(011)-oriented orthorhombic LaGaO$_3$ surface, terminated by a half layer of O over a half layer of Ga, a half layer of O and LaO, from the bulk band edges | r2SCAN | CBM depth below vacuum: 2.46 eV
Bi2O2(SeO4) [Ccce], O vacancy, site 16i at 0.16 0.18 0.41 | DD-RSH-CAM (remark: further charges may be stable) | trap level E$_t$ − E$_v$ (+2/0): 1.89 eV | trap depth E$_c$ − E$_t$ (+2/0): 2.45 eV